{"formula": "amorphous In-Ga-Zn oxide (In:Ga:Zn = 4:2:3)", "case": "mean spectrum of 8 random O atoms, defect-free, quenched sample 4, 1 eV broadening, energy scale calibrated to ZnO's measured peak", "xc": "r2SCAN with a full core hole", "remark": "such values missed their lab check; a learned potential made the glass", "onset energy of the oxygen K-edge NEXAFS spectrum at the 0.25 Mb level [eV]": 531.74, "normalized first moment of the O K-edge XAS spectrum over 528–548 eV [eV]": 538.58, "photon energy hν of the single maximum in the O K-edge photoabsorption cross-section [eV]": 534.5}
{"formula": "alpha-quartz silicon(IV) oxide", "case": "F_i-N_O complex, defect charge of 0", "xc": "r²SCAN", "QTAIM charge of a single Si atom 3.2 Å away from the defect centre [e]": 3.23, "QTAIM charge of a single Si atom 3.7 Å away from the defect centre [e]": 3.23, "QTAIM charge of a single O atom 4.9 Å away from the defect centre [e]": -1.61}
{"formula": "indium gallium zinc oxide (InGaZnO4)", "sg": "P2/m", "case": "Rh_Ga defect, Ga and Zn ordered in rows, charge +2, atom: O with 1 Rh at 1.82 Å and 2 Zn at 2.07 to 2.08 Å, 1.8 Å from the defect", "xc": "r²SCAN", "ground-state q_Bader(O) [e]": -0.95}
{"formula": "gaseous CF3OCF=CF2", "case": "name: perfluoro(methyl vinyl ether)", "xc": "r2SCAN-D4//ωB97X-D3(BJ)", "adiabatic ionization potential [eV]": 9.15}
{"formula": "a-HfO2 on monolayer MoS2", "case": "Hf atom (bonded to 5 O at 1.93 to 2.13 Å; 2.6 Å from the defect's centre; 2.2 Å into the amorphous HfO2 from the interface) at an O vacancy (charge +2; 2.1 Å into the amorphous HfO2 from the interface) in a stack", "xc": "HSE06 ΔSCF on HSE06+D3(BJ) geometries", "remark": "atoms' shifts narrowly missed their lab check; one small model of the interface; the frozen core made Hf's shifts 21% too large in test molecules", "ΔBE (Hf 4f, same atom, with defect minus without) [eV]": 0.45}
{"formula": "amorphous In-Ga oxide (In:Ga = 3:1)", "case": "In atom (neighbours O at 2.11, 2.14, 2.15, 2.21, 2.34 and 2.40 Å; nearest metal In at 3.24 Å; 2.05 Å from the defect) at an O vacancy (charge +2; the missing O was bonded to 2 In and 1 Ga; nearest metals In at 2.1 Å, Ga at 2.4 Å, In at 2.8 Å, In at 3.1 Å and In at 3.5 Å)", "xc": "r²SCAN", "remark": "such values missed their lab check, which had only other elements; a learned potential made the glass; includes a lasting rearrangement of the glass", "¹¹⁵In quadrupolar coupling constant C_Q [MHz]": 129, "EFG asymmetry parameter η": 0.64}
{"formula": "the reaction CNC(CH3)NC* → CH3CNC* + CN* on Ru(0001)", "xc": "harmonic transition-state theory on rev-vdW-DF2", "remark": "this method missed its lab check on barriers", "log₁₀ of the forward rate constant kf (s⁻¹) at 200 °C": -1.8, "log₁₀ of the forward rate constant kf (s⁻¹) at 300 °C": 0.6, "log₁₀ of the forward rate constant kf (s⁻¹) at 400 °C": 2.4, "log10(k_rev/s⁻¹) at 300 °C, per site at unit coverages": 4.0}
{"formula": "pair of neutral Ni and Ba atoms in vacuum", "case": "lowest state found, referenced to the free atoms", "xc": "scalar-relativistic Hartree-Fock", "remark": "not checked against measurements", "interaction energy at a separation of 1.3 Å [eV]": 40.53, "interaction energy at a separation of 1.4 Å [eV]": 27.00, "interaction energy at a separation of 1.5 Å [eV]": 18.42, "interaction energy at a separation of 1.6 Å [eV]": 13.01, "interaction energy at a separation of 1.8 Å [eV]": 7.662, "interaction energy at a separation of 2 Å [eV]": 5.249}